Simulation summary

reaction TiHCpCl2* + H* → TiCpCl2* + H2* on Al-terminated Al3Ti(110) by RPBE//rev-vdW-DF2 (remark: no saddle, and the path may rise further) → activation energy along the proposed path, from separately adsorbed reactants 0.73 eV
an isolated pair of neutral C and Au atoms, lowest electronic state found, head-on collision, by centre-of-mass energy by scalar-relativistic MP2 (remark: not checked against measurements) → r_min at 1 eV 1.422 Å, r_min at 3 eV 1.364 Å, r_min at 10 eV 1.241 Å, r_min at 30 eV 1.073 Å, r_min at 100 eV 0.856 Å, r_min at 300 eV 0.659 Å